Computed values

Task: estimate the HSE result for KLuO$_2$ (R-3m).
Answer: computed bandgap 5.38 eV